Simulation summary

Q: What does rSCAN give for BaHBrCl (Pm) (remark: doubtful: it includes the strain energy of another functional's geometry)?
A: The enthalpy of mixing ΔH_mix from the P2/m end members BaHBr2 and BaHCl2 is 12.49 meV atom⁻¹.